* monoclinic LaGdCuTiO6 (#4): HSE static dielectric constant κ 32.4
* BaAg4Zn (P-6m2): r²SCAN computed band gap 0.00 eV
* monoclinic TiNb2C3 (1 0 -1) surface (#12): r²SCAN surface energy per unit area 1.65 J m-2
* cubic Gd3PSe3 (#221): r²SCAN bulk elastic modulus 72 GPa
* tetragonal CdGa6As4Se4 (0 0 1) surface (#111): r2SCAN+rVV10 (remark: may be polar) surface energy per unit area 0.88 J m-2
* monoclinic Cs8Zn3BeTi4O16 (#5): DD-RSH-CAM with spin-orbit coupling computed band gap 7.35 eV
* rhombohedral scandium iodide (#167): r²SCAN shear modulus μ 17 GPa, E 40 GPa
* orthorhombic WMo2Se2S4 (#63): a thermal average over PBEsol's bands (fitted to HSE06's) HSE06 hole conductivity mass m*_cond 0.698 mₑ
* Rb3Ca2VMo2O12 (C2): r²SCAN bulk elastic modulus 43 GPa
* trigonal Mg2Ir3Sb (10-12) surface (#164): r²SCAN surface energy per unit area 1.38 J m-2
* rhombohedral arsenic tritelluride (0001) surface: r2SCAN+rVV10 VBM depth below vacuum 4.98 eV
* monoclinic TbCuS2 (#14): r²SCAN shear modulus μ 46 GPa, E 117 GPa